Simulation summary

r²SCAN+SOC predicts that the F_N defect (site 1 of 3) in C1 N5 Ti6 (space group P-1) (1/10 substitution) has a density of electronic states g(E) within roughly 0.4 eV on either side of the Fermi level of 0.406 states/eV per atom.
DFT (LDA) predicts that CdHgMgZnSe4 (space group Aem2) (remark: doubtful: it includes the strain energy of another functional's geometry) has an E_f of -0.6 eV per atom.
DFT-PBEsol gives a (10-10)-oriented surface of Cu5 Zn1 (space group P-3m1) (film 4.4 angstroms in thickness) an avg. NN distance r_NN of 2.450 Å, a slab thickness between the outermost nuclei of 4.036 Å and a minimum interatomic distance of 2.426 Å.
DFT-PBE predicts that a (001)-oriented film of iron (approximately 8 Å thick, with Co on the outermost Fe sites) has an electron spin polarization in an energy window around E_F of -59.37 % and a highest spin magnetic moment among all atomic sites of 2.480 Bohr magnetons.